{"formula": "magnesium mercury zinc telluride Mg₂HgZnTe₄", "sg": "P4̄m2", "xc": "PET-MAD-S 1.6 (machine-learned potential)", "remark": "without LO-TO splitting", "highest zone-center phonon [cm-1]": 292}